[HSE06] 3C-SiC, copper on the silicon site (Cu_Si), 3C polytype, charge +1, spin 1, about C3v symmetry, nucleus: C with 4 Si at 1.88 to 1.89 Å, 4.76 Å from the atom with the most spin, mean of 6 alike: A_iso(¹³C) = 5.57 MHz, anisotropic ¹³C HFC A_aniso (A∥ = A_iso + 2A_aniso) = 2.19 MHz, net spin within the atom's Voronoi cell = 0.038 electrons, s-projected spin magnetization within the atom's PAW sphere = 0.002 electrons, p contribution to the site's PAW-sphere spin magnetisation = 0.022 electrons
[r2SCAN on HSE06 geometries] C (Fd-3m), Mg on C's site next to O on C's site, charge 0, spin 1, about Cs symmetry, nucleus: C with 4 C at 1.53 to 1.55 Å, 6.13 Å from the atom with the most spin, mean of 2 alike (remark: the ground state is unsure; in a test radical the isotropic part was over 25% off the all-electron value): A_iso(¹³C) = 13.0 MHz, anisotropic ¹³C HFC A_aniso (A∥ = A_iso + 2A_aniso) = 2.42 MHz